HfIrAu$_{2}$ (#123) by DFT-PBEsol => volume 16.7 Å³/atom
SnSi2Ge3 (P3m1), -1% biaxial strain in the (0001) plane by MS0 => volume 23.2 Å³/atom
AgCu2SbTe4 (I-42m), at 6 GPa by r2SCAN+SOC => volume 26.9 Å³/atom
Ba$_{2}$MnCo$_{3}$Sb$_{4}$ (#21) by PET-OMat-S (machine-learned potential) => volume 23.4 Å³/atom